Computed values

According to rev-vdW-DF2, the band of the Hf-O stretch of O bonded to Hf and Mo (mixed with the Hf-O stretch of OH bonded to three Hf; the lower in wavenumber of 2 such; one mode per cell) at the reacting site after the step O-H* + O-MoO2Cl* → (O)2MoO2* + HCl (earlier: MoO2Cl2 binds at O-H and loses Cl as HCl) on hydroxylated (-111) surface of monoclinic HfO2 with 2.3 terminal OH/nm² and 2.3 bridging OH/nm² (A_cell = 1.3 nm²) (remark: such values missed their lab check in r2SCAN+rVV10; other bonds also changed, which the equation doesn't show; the product may have lower forms; less sure, as it couples to atoms that were held) has a vibrational frequency in the harmonic approximation of 436 cm^-1.
According to rev-vdW-DF2, the band of the Hf-N stretch of N bonded to two C and Hf (mixed with the skeletal bend at N bonded to two C and Hf; rock of CH3 bonded to N; 2 modes per cell) at the reacting site after the step Ge-O-H* + Hf(NMe2)4 → Ge-O-Hf(NMe2)3* + HNMe2 (earlier: GeCl4 binds at O-H and loses Cl as HCl, then H2O replaces the grafted group's Cl with OH, releasing HCl (three times)) on SiO2(101) (α-cristobalite, 4.9 single silanols/nm²) (A_cell = 1.6 nm²) (remark: such values missed their lab check in r2SCAN+rVV10; the product may have lower forms) has an intensity-weighted band centre (harmonic) of 511 cm^-1.
At the RPBE at r²SCAN's lattice level, the complex formed by Mn replacing Ga and B replacing Ga (Mn_Ga–B_Ga) in wurtzite gallium nitride (charge +1, C1 symmetry, local vibrational mode: the highest of 10) (remark: may lie within the host's longitudinal optical band) shows a vibrational frequency in the harmonic approximation of 766 cm^-1.
According to r²SCAN+rVV10, a gain peak (mostly the Sn-H stretch of SnH bonded to three Si) in the infrared difference spectrum (after less before, reacting groups only, field normal to the surface, 20 cm-1 line width) of the step GeH4(g) → GeH3* + H* (at the two atoms of one dimer (bare Si and bare Sn)) on bare Si(001)-2×1 (A_cell = 2.4 nm²) (remark: the product may have lower forms) has a vibrational frequency in the harmonic approximation of 1869 cm^-1.
According to r²SCAN+rVV10, the band of the C-H stretch of CH3 bonded to Ru and Si (the higher in wavenumber of 2 such; 2 modes per cell) at the reacting site after the step SiHMe3 → SiMe3* + H* on Ru(0001) with no preadsorbed species (A_cell = 1.0 nm²) (remark: such values missed their lab check in r2SCAN+rVV10; the product may have lower forms) has an intensity-weighted band centre (harmonic) of 3021 cm^-1, a Morse-estimated fundamental ν_01 of 2829 cm^-1 and a vibrational wavenumber in the harmonic approximation with hydrogen exchanged for deuterium of 2192 cm^-1.
According to DFT-PBEsol, the band of the bend of OH bonded to two Zr (the higher in wavenumber of 2 such; 3 modes per cell) at the reacting site after the step O-H* + SiMe3(NMe2) → O-SiMe3* + HNMe2 on hydroxyl-covered monoclinic ZrO2(001) with 7.5 bridged OH groups per nm² (A_cell = 1.1 nm²) (remark: such values missed their lab check in r2SCAN+rVV10; the product may have lower forms) has an intensity-weighted band centre (harmonic) of 1099 cm^-1.
According to HSE06 at r²SCAN's lattice, the complex formed by an interstitial H atom and B replacing Si (H_i–B_Si) in 3C-silicon carbide (3C polytype, charge 0, C3v symmetry, local vibrational mode: the highest of 2, mainly a stretch of C-H) has a vibrational frequency in the harmonic approximation of 3169 cm^-1.
At the r²SCAN+rVV10 level, the band of the antisymmetric C-H stretch of CH3 bonded to C (6 modes per cell) at the reacting site after the step O-H* + Si(OEt)4 → O-Si(OEt)3* + EtOH on a-InGaZnO4 (6.9 OH/nm²) (A_cell = 1.2 nm²) (remark: such values missed their lab check in r2SCAN+rVV10; one small patch, and a learned potential made the glass; the product may have lower forms) shows an intensity-weighted band centre (harmonic) of 3091 cm^-1, a Morse-estimated fundamental ν_01 of 2963 cm^-1 and a vibrational wavenumber in the harmonic approximation with hydrogen exchanged for deuterium of 2290 cm^-1.
According to DFT-PBEsol, the band of the wag of NH2 bonded to Al (the lower in wavenumber of 2 such; 2 modes per cell) at the reacting site before the step N-H* + N-Hf(NH2)3* → (N)2Hf(NH2)2* + NH3 (earlier: HfCl4 binds at N-H and loses Cl as HCl, then NH3 replaces the grafted group's Cl with NH2, releasing HCl (three times)) on NH2/H-terminated AlN(10-10) (one NH2 on each surface Al, one H on each surface N) (A_cell = 0.9 nm²) (remark: another conformer than in r2SCAN+rVV10) has an intensity-weighted band centre (harmonic) of 629 cm^-1.
According to DFT-PBEsol, the band of the antisymmetric C-H stretch of CH3 bonded to Si (6 modes per cell) at the reacting site after the step O-H* + SiMe3(NMe2) → O-SiMe3* + HNMe2 on β-Si3N4(0001) functionalized with OH at 6.0/nm² and NH at 6.0/nm² (A_cell = 1.5 nm²) (remark: such values missed their lab check in r2SCAN+rVV10; the product may have lower forms) has an intensity-weighted band centre (harmonic) of 3030 cm^-1.